Rb₃TlO₃ [No. 14] / r²SCAN / elastic shear modulus: 10.2 GPa / modulus of elasticity: 27.8 GPa / lateral contraction ratio ν: 0.36 / calculated density: 5.27 g/cm^3 / bulk modulus: 33.2 GPa / universal elastic anisotropy (A_U): 1.3